First-principles data

sapphire (aluminium oxide), vacancy on Al's site, charge state -3, free-carrier scattering neglected, defect concentration 1 × 10²⁰ cm⁻³ by HSE06 (partly with r²SCAN force constants) + T-matrix and Boltzmann transport (remark: the same calculation in r2SCAN missed its lab check on dopants that give free carriers; the defect's scattering is probably a little low; the change in the bonds probably reaches beyond the atoms calculated; a lower structure may have been missed; this charge state may not be the stable one) => κ$_{lat}$ perpendicular to c at 300 K 28.0 W/(m K), phonon thermal conductivity parallel to the c-axis at T = 300 K 28.7 W/(m K)
4H-SiC (space group P63mc), Pt on Si's site, 4H polytype, hexagonal (h) Si site, charge -1, 3 unpaired electrons, no free-carrier scattering, 1e20 defects/cm³, averaged over directions by r²SCAN + T-matrix and Boltzmann transport (remark: this method missed its lab check on dopants that give free carriers; leaves out scattering by the defect's spin or reorientation) => κ$_{L}$ (300 K, defect mass perturbation only) 137 W/(m K)